Computed values

PBE0-D3(BJ)//ωB97X-D3(BJ) run on gas-phase dissociative electron attachment e⁻ + 1-C4F8 → CF3CFCFCF2⁻ + F, parent molecule: octafluoro-1-butene (remark: not checked against measurements) finished: thermochemical threshold energy at 0 K = 2.39 eV
DFT-HSE06 run on zinc-blende SiGe (F-43m), Se on Si's site, an ordered alloy, in its lowest form at each charge (remark: not checked against measurements) finished: change in formation energy at a hydrostatic volume change of -1.5% (charge +2, Fermi level at the valence band top) = 76 meV, change in formation energy at a hydrostatic volume change of +1.5% (charge +2, Fermi level at the valence band top) = -75 meV, change in formation energy at -2% biaxial strain in the (001) plane (charge +2, Fermi level at the valence band top) = 316 meV, change in formation energy at +2% biaxial strain in the (001) plane (charge +2, Fermi level at the valence band top) = 205 meV, change in formation energy at -1% strain under uniaxial stress along [110] (charge +2, Fermi level at the valence band top) = 172 meV, change in formation energy at +1% strain under uniaxial stress along [110] (charge +2, Fermi level at the valence band top) = 50 meV
RPBE at r2SCAN's lattice run on 4H-SiC (P63mc), As on Si's site next to interstitial O, 4H polytype, charge -1, Cs symmetry, local vibrational mode: the only one, mostly of atoms other than the defect's O, in a phonon gap (remark: its lab check passed, but had no case like this) finished: harmonic wavenumber = 629 cm-1
rev-vdW-DF2 run on surface reaction CH2CCH2(ads) + O(ads) → CH2CCH(ads) + OH(ads) on Mo(321) (remark: not checked against measurements) finished: reaction energy (each species adsorbed separately) = 0.01 eV